At the DD-PBE0 on HSE06 geometries level, the Cu–Al complex (Cuᵢ–Al_Si) in quartz (SiO₂) (P3₂21) (charge -1, spin 1/2, about C2 symmetry, nucleus: O with 2 Si at 1.61 to 1.62 Å, 3.36 Å from the atom with the most spin, mean of 2 alike) (remark: this charge is never the stable one) shows an isotropic ¹⁷O hyperfine coupling a of -5.30 MHz, an axial ¹⁷O hyperfine coupling b (A∥ = a + 2b) of -0.69 MHz, a quadrupole coupling eQVzz/h of ¹⁷O of -5.62 MHz and a net spin on the atom (in its Voronoi cell) of 0.009 electrons.